Computed values

In experiments on unstrained BaZrO3 (Pm-3m), the electronic permittivity is 4. Calculations on cubic BaZrO$_3$ (-2.25% isotropic strain within the (001) plane) with DFT (PBE) yield a min. optical phonon freq. at Γ (imag. as negative) of 61.29 1/cm and a mean electronic dielectric constant ε$_∞$ of 4.869.